Relaxed structures from a DFT study of atomic Mo adsorbed on Si-terminated Mo3Si(110) precovered with 11.8 Si per nm²

They can include metastable forms and reference structures, such as a clean host or a free molecule. Learned potentials proposed many of the starting structures, and made any amorphous part.

A slab (Mo49Si40), relaxed in rev-vdW-DF2 with the first 32 atoms held:
89
Lattice="11.9807 0 0 -3.9936 11.2955 0 0 0 22.5" pbc="T T F"
Si 5.99 0 6
Si 9.984 1.412 6
Si 1.997 2.824 6
Si 5.99 4.236 6
Si -1.997 5.648 6
Si 1.997 7.06 6
Si 5.99 8.472 6
Si -1.997 9.884 6
Mo 0.499 0.706 6.865
Mo 3.494 0.706 6.865
Mo -0.499 3.53 6.865
Mo 8.486 3.53 6.865
Mo 4.493 6.354 6.865
Mo 7.488 6.354 6.865
Mo 0.499 9.178 6.865
Mo 3.494 9.178 6.865
Mo 7.987 0.706 7.729
Mo 5.99 2.118 7.729
Mo 3.994 3.53 7.729
Mo 1.997 4.942 7.729
Mo 0 6.354 7.729
Mo -1.997 7.766 7.729
Mo 7.987 9.178 7.729
Mo 5.99 10.589 7.729
Mo 1.498 2.118 8.594
Mo 10.483 2.118 8.594
Mo 6.489 4.942 8.594
Mo 9.485 4.942 8.594
Mo 2.496 7.766 8.594
Mo 5.491 7.766 8.594
Mo -1.498 10.589 8.594
Mo 1.498 10.589 8.594
Si 0.004 0.01 9.406
Si 0.014 4.222 9.435
Si -0.003 8.47 9.436
Si 3.982 9.883 9.437
Si 3.975 1.398 9.457
Si 7.979 2.82 9.454
Si 4.007 5.667 9.462
Si 7.981 7.053 9.45
Mo 9.425 0.662 10.308
Mo 6.508 0.769 10.345
Mo 5.463 3.497 10.295
Mo 2.55 3.569 10.311
Mo 1.464 6.306 10.324
Mo -1.466 6.374 10.324
Mo -2.531 9.111 10.302
Mo 6.515 9.224 10.321
Mo 9.965 3.529 11.125
Mo 7.98 4.934 11.13
Mo 2.007 9.151 11.126
Mo 0.022 10.568 11.147
Mo 1.972 0.684 11.171
Mo -0.011 2.104 11.157
Mo 6.013 6.381 11.185
Mo 4.017 7.779 11.181
Mo 7.608 10.674 12.038
Mo 4.478 2.024 12.144
Mo 0.395 4.778 12.118
Mo 3.499 5.088 12.137
Mo -0.398 7.837 12.129
Mo 7.563 2.254 12.241
Mo 8.487 7.658 12.165
Mo 4.363 10.505 12.151
Si 9.919 1.32 12.709
Si 5.824 4.183 12.728
Si -1.96 9.808 12.693
Si 2.123 2.946 12.754
Si -1.968 5.649 12.76
Si 1.904 6.983 12.789
Si 6.126 8.647 12.838
Si 1.993 11.287 12.761
Si 3.047 0.788 13.628
Si 4.701 6.745 13.644
Si -0.44 2.991 13.724
Si 9.19 3.601 13.688
Si 7.063 6.213 13.65
Si 3.201 8.838 13.674
Si 0.649 9.493 13.714
Si 0.656 0.827 13.892
Si -0.019 6.207 14.276
Si -1.972 7.697 14.298
Si 5.946 10.714 14.312
Si 7.87 0.676 14.355
Si 5.78 1.946 14.372
Si 2.13 4.946 14.367
Mo 8.192 9.621 14.38
Si 7.111 3.963 14.769
Si -1.451 10.314 15.167

A slab (Mo49Si40), relaxed in rev-vdW-DF2 with the first 32 atoms held:
89
Lattice="11.9807 0 0 -3.9936 11.2955 0 0 0 22.5" pbc="T T F"
Si 5.99 0 6
Si 9.984 1.412 6
Si 1.997 2.824 6
Si 5.99 4.236 6
Si -1.997 5.648 6
Si 1.997 7.06 6
Si 5.99 8.472 6
Si -1.997 9.884 6
Mo 0.499 0.706 6.865
Mo 3.494 0.706 6.865
Mo -0.499 3.53 6.865
Mo 8.486 3.53 6.865
Mo 4.493 6.354 6.865
Mo 7.488 6.354 6.865
Mo 0.499 9.178 6.865
Mo 3.494 9.178 6.865
Mo 7.987 0.706 7.729
Mo 5.99 2.118 7.729
Mo 3.994 3.53 7.729
Mo 1.997 4.942 7.729
Mo 0 6.354 7.729
Mo -1.997 7.766 7.729
Mo 7.987 9.178 7.729
Mo 5.99 10.589 7.729
Mo 1.498 2.118 8.594
Mo 10.483 2.118 8.594
Mo 6.489 4.942 8.594
Mo 9.485 4.942 8.594
Mo 2.496 7.766 8.594
Mo 5.491 7.766 8.594
Mo -1.498 10.589 8.594
Mo 1.498 10.589 8.594
Si 7.987 2.838 9.428
Si -0.006 4.227 9.438
Si -0.008 8.466 9.437
Si 3.99 9.868 9.436
Si 0.016 0.016 9.458
Si 3.98 1.413 9.45
Si 4.002 5.657 9.46
Si 7.991 7.051 9.459
Mo 9.445 0.669 10.291
Mo 6.513 0.763 10.277
Mo 5.448 3.463 10.324
Mo 2.533 3.569 10.323
Mo 1.443 6.326 10.302
Mo -1.485 6.411 10.341
Mo -2.531 9.129 10.329
Mo 6.541 9.202 10.312
Mo 9.981 3.516 11.12
Mo 7.983 4.918 11.135
Mo 1.995 9.177 11.139
Mo -0.025 10.58 11.065
Mo 2.017 0.712 11.184
Mo 0.007 2.12 11.191
Mo 6.011 6.366 11.163
Mo 4.012 7.762 11.168
Mo 7.561 2.207 12.132
Mo 0.375 4.85 12.098
Mo 3.512 5.066 12.112
Mo 4.408 10.482 12.073
Mo 7.503 10.712 12.09
Mo 4.452 2.05 12.226
Mo -0.404 7.921 12.177
Mo 8.504 7.665 12.27
Si 6.025 0.044 12.616
Si 9.864 1.332 12.748
Si 5.907 4.228 12.737
Si -1.975 5.657 12.746
Si 1.912 6.973 12.743
Si 2.079 2.998 12.789
Si 6.139 8.627 12.796
Si -2.123 9.884 12.778
Si 4.679 6.687 13.642
Si 3.469 8.778 13.632
Si 1.088 9.364 13.62
Si 2.899 0.792 13.746
Si 0.55 1.074 13.673
Si -0.716 3.186 13.675
Si 8.851 3.741 13.675
Si 7.04 6.276 13.704
Si 7.715 0.424 14.323
Si 6.115 2.408 14.309
Si -0.029 6.235 14.26
Si 6.045 10.678 14.346
Si 2.104 4.973 14.368
Si -1.962 7.718 14.386
Mo 5.007 0.228 14.82
Si -0.91 9.872 14.922
Si 7.168 4.427 15.284

A slab (Mo49Si40), relaxed in rev-vdW-DF2 with the first 32 atoms held:
89
Lattice="11.9807 0 0 -3.9936 11.2955 0 0 0 22.5" pbc="T T F"
Si 5.99 0 6
Si 9.984 1.412 6
Si 1.997 2.824 6
Si 5.99 4.236 6
Si -1.997 5.648 6
Si 1.997 7.06 6
Si 5.99 8.472 6
Si -1.997 9.884 6
Mo 0.499 0.706 6.865
Mo 3.494 0.706 6.865
Mo -0.499 3.53 6.865
Mo 8.486 3.53 6.865
Mo 4.493 6.354 6.865
Mo 7.488 6.354 6.865
Mo 0.499 9.178 6.865
Mo 3.494 9.178 6.865
Mo 7.987 0.706 7.729
Mo 5.99 2.118 7.729
Mo 3.994 3.53 7.729
Mo 1.997 4.942 7.729
Mo 0 6.354 7.729
Mo -1.997 7.766 7.729
Mo 7.987 9.178 7.729
Mo 5.99 10.589 7.729
Mo 1.498 2.118 8.594
Mo 10.483 2.118 8.594
Mo 6.489 4.942 8.594
Mo 9.485 4.942 8.594
Mo 2.496 7.766 8.594
Mo 5.491 7.766 8.594
Mo -1.498 10.589 8.594
Mo 1.498 10.589 8.594
Si 7.965 2.811 9.426
Si -0.006 4.232 9.422
Si 7.985 7.058 9.445
Si -0.015 8.452 9.443
Si 3.987 9.859 9.431
Si 0.016 0.011 9.45
Si 3.985 1.403 9.451
Si 4 5.674 9.47
Mo 9.446 0.642 10.257
Mo 6.524 0.76 10.339
Mo 5.426 3.479 10.311
Mo 2.554 3.578 10.311
Mo 1.473 6.293 10.31
Mo -2.537 9.105 10.326
Mo 6.56 9.232 10.311
Mo -1.459 6.394 10.369
Mo 0.022 2.144 11.125
Mo 9.951 3.531 11.107
Mo 7.96 4.932 11.058
Mo 1.972 9.177 11.102
Mo -0.021 10.569 11.107
Mo 1.982 0.686 11.162
Mo 5.976 6.332 11.162
Mo 4.019 7.812 11.245
Mo 0.375 4.834 12.097
Mo 4.389 10.554 12.095
Mo 4.531 1.935 12.217
Mo 7.569 2.336 12.159
Mo 8.562 7.53 12.232
Mo -0.371 7.891 12.209
Mo 7.519 10.668 12.192
Mo 3.449 5.03 12.274
Si 9.956 1.374 12.56
Si 2.154 2.844 12.716
Si 5.813 4.159 12.708
Si 1.947 6.984 12.709
Si 6.21 8.512 12.696
Si -2.119 9.763 12.729
Si 2.065 11.265 12.737
Si 10.001 5.481 12.798
Si 3.189 0.461 13.672
Si 0.902 0.865 13.703
Si 7.069 6.185 13.675
Si 4.743 6.592 13.718
Si 1.437 9.169 13.735
Si 9.416 3.331 13.884
Si 3.866 8.8 13.895
Si 0.194 3.188 14.116
Si -0.044 6.252 14.243
Si 8.154 0.84 14.263
Si 5.882 10.244 14.331
Si 5.961 1.907 14.403
Si 1.956 4.837 14.45
Si -2.052 7.556 14.403
Si 7.261 3.919 14.618
Si -0.684 9.535 14.717
Mo 10.679 1.31 14.797
